Computed values

compound, system, method, remark, BE(Ru 3d5/2) relative to the Fermi edge with single-line experimental calibration [eV], Ru 3d5/2 relative binding energy (substrate line set to zero) [eV]
adsorbate-free Ru(0001), "surface Ru atom (bonded to 9 Ru, and to S of the adsorbate; 0.1 Å above the adsorbate-free surface's top heavy atom) beside intact adsorbed COS, surface concentration Γ = 0.99 nm⁻²", PBEsol ΔSCF on r2SCAN+rVV10 geometries, "its lab check passed, but had no case like this; at best metastable, as a reacted form is lower", 279.74, -0.25